{"formula": "CaMgPd2Al2", "sg": "P-3m1", "xc": "r²SCAN", "resistivity times mean free path, ρλ (along c) [10⁻¹⁶ Ω m²]": 18.15}
{"formula": "PdGaO2", "sg": "R-3m", "xc": "r2SCAN+rVV10", "resistivity times mean free path, ρλ (along c) [10⁻¹⁶ Ω m²]": 330.7}
{"formula": "La2ZnO2", "sg": "I4/mmm", "xc": "PBEsol", "remark": "doubtful", "resistivity times mean free path, ρλ (along c) [10⁻¹⁶ Ω m²]": 43.98}
{"formula": "Si3C", "sg": "P-4m2", "case": "-0.8% biaxial strain in the (001) plane", "xc": "r²SCAN", "remark": "doubtful", "resistivity times mean free path, ρλ (along c) [10⁻¹⁶ Ω m²]": 121.6}